{"compound": "NaLiTaNbO6", "space_group": "R3, #146", "system": "2 + 2 superlattice", "method": "LDA", "formation energy [eV/atom]": -2.96}
{"compound": "Ti2SiGe", "space_group": "Pmmm, #47", "method": "PET-MAD-S 1.6 (machine-learned potential)", "formation energy [eV/atom]": -0.51}
{"compound": "AlInB4P4As2", "space_group": "P-4m2, #115", "system": "1 + 1 superlattice", "method": "PBEsol", "formation energy [eV/atom]": -0.07}
{"compound": "GeSb2Se4", "system": "isolated sheet", "method": "PET-MAD-S 1.6 (machine-learned potential)", "remark": "doubtful: it includes the strain energy of another functional's geometry", "formation energy [eV/atom]": -0.20}
{"compound": "RbLaHfZrO6", "space_group": "Cm, #8", "system": "1 + 1 superlattice", "method": "PBEsol", "remark": "doubtful: it includes the strain energy of another functional's geometry", "formation energy [eV/atom]": -3.27}
{"compound": "Ni2AgSn", "space_group": "Fm-3m, #225", "method": "PBEsol", "formation energy [eV/atom]": -0.10}
{"compound": "Ba2Ag2BiAs", "space_group": "P-3m1, #164", "system": "2 + 2 superlattice", "method": "PBEsol", "formation energy [eV/atom]": -0.71}
{"compound": "Ba2SnPbAs2I2", "space_group": "Pmm2", "system": "1 + 1 superlattice", "method": "PBE", "formation energy [eV/atom]": -0.70}